{"compound": "orthorhombic Ti3Mn5In intermetallic", "space_group": "Imm2, #44", "method": "GGA-PBEsol", "computed bandgap [eV]": 0.00}
{"compound": "Ag3Te2", "space_group": "P-421m", "system": "(101) surface, 8.3 Å film", "method": "HSE06 hybrid DFT", "computed bandgap [eV]": 0.00}
{"compound": "Ag2Cu3 intermetallic", "system": "(101)-oriented film, approximately 8 Å thick, with Ir on the outermost Ag sites", "method": "HSE12", "computed bandgap [eV]": 0.00}
{"compound": "PtAsN", "space_group": "P213", "method": "r2SCAN meta-GGA", "computed bandgap [eV]": 0.94}
{"compound": "Zr2AlSi2", "system": "(100) film, about 8 Å thick (on the ordered crystal's own axes)", "method": "HSE06 hybrid DFT", "computed bandgap [eV]": 0.00}
{"compound": "cubic Ba2AuCu intermetallic", "space_group": "Fm-3m, #225", "system": "(110) surface, d_slab = 11.0 Å", "method": "GGA-PBEsol", "computed bandgap [eV]": 0.00}
{"compound": "rhombohedral Ni3Fe intermetallic", "space_group": "R-3m, #166", "system": "(11-20) surface, d_slab = 6.2 Å", "method": "HSE12s", "computed bandgap [eV]": 0.00}
{"compound": "monoclinic HfIn2Cl2Br4(001) surface", "space_group": "C2/m, #12", "system": "d_slab = 11.9 Å", "method": "r2SCAN+SOC", "computed bandgap [eV]": 3.13}
{"compound": "orthorhombic ScWO4 (scandium tungsten oxide)", "space_group": "Cmmm, #65", "method": "HSE06 hybrid DFT", "computed bandgap [eV]": 0.00}
{"compound": "orthorhombic GaAlZn4Ag2O8", "space_group": "Amm2, #38", "method": "HSE06 hybrid DFT", "computed bandgap [eV]": 1.74}
{"compound": "LaPtGe3", "space_group": "I4mm", "system": "(100) surface, 4.5 Å film", "method": "HSE06 hybrid DFT", "computed bandgap [eV]": 0.00}
{"compound": "Ti4GaGeN2", "space_group": "P-6m2", "system": "(11-20) surface, 7.5 Å film", "method": "HSE06 hybrid DFT", "computed bandgap [eV]": 0.00}
{"compound": "tetragonal Sr2Pd2Ag intermetallic", "space_group": "P4/mbm, #127", "system": "(100) surface, d_slab = 14.8 Å", "method": "DFT-LDA", "computed bandgap [eV]": 0.00}
{"compound": "brannerite Ti2UO6(110) surface", "system": "d_slab = 13.7 Å", "method": "GGA-PBEsol", "remark": "doubtful", "computed bandgap [eV]": 0.00}
{"compound": "orthorhombic SrMg5Pd2 intermetallic", "space_group": "Immm, #71", "method": "WC", "computed bandgap [eV]": 0.00}
{"compound": "orthorhombic Ag2GeS2Se", "space_group": "Cmc21, #36", "method": "CAM-B3LYP", "computed bandgap [eV]": 4.30}
{"compound": "FeCo4Ni8", "space_group": "C2/m", "system": "(110) surface, 9.5 Å film", "method": "r2SCAN meta-GGA", "computed bandgap [eV]": 0.00}
{"compound": "orthorhombic VMo3 intermetallic", "space_group": "Immm, #71", "system": "(010) surface, d_slab = 8.7 Å", "method": "HSE12s", "computed bandgap [eV]": 0.00}
{"compound": "tetragonal Zn2CdSeTe2(100) surface", "space_group": "I-4m2, #119", "system": "d_slab = 4.3 Å", "method": "HSE06 hybrid DFT", "computed bandgap [eV]": 2.62}
{"compound": "monoclinic Ca3Zn2As4 (calcium zinc arsenide)", "space_group": "C2/m, #12", "method": "MS-B86bl", "computed bandgap [eV]": 0.00}
{"compound": "tetragonal Zr2TiZn3 intermetallic", "space_group": "P4/mmm, #123", "system": "(101) surface, d_slab = 9.2 Å", "method": "HSE06 hybrid DFT", "computed bandgap [eV]": 0.00}
{"compound": "tetragonal CoPdNi2 intermetallic", "space_group": "I-4m2, #119", "system": "(100) surface, d_slab = 7.1 Å", "method": "GGA-PBEsol", "computed bandgap [eV]": 0.00}
{"compound": "tetragonal ZrMo4 intermetallic", "space_group": "I4/m, #87", "system": "(100) surface, d_slab = 7.2 Å", "method": "HSEsol", "computed bandgap [eV]": 0.00}
{"compound": "rhombohedral Zr6AlO (zirconium aluminum oxide)", "space_group": "R-3, #148", "system": "(11-20) surface, d_slab = 8.4 Å", "method": "HISS", "computed bandgap [eV]": 0.00}